Calculated properties

Compound	Symmetry	Functional	Remark	Result	experimental value
Cd6S5Se	C2/m	DFT (r2SCAN)	-	heat of formation -0.73 eV per atom	-
SrO	P63mc	hybrid DFT (HSE06)	-	calculated smallest valence-to-conduction band gap at the same k-point 4.485 eV	SrO (phase not stated): smallest direct gap = 5.79 eV (2 K, at X)
Ca₂In₂O₅	No. 121	hybrid DFT (HSE06)	doubtful: it includes the strain energy of another functional's geometry	heat of formation -2.08 eV per atom	-
TiNbAl₆	No. 123	WC	-	calculated electronic band gap 0.00 eV	-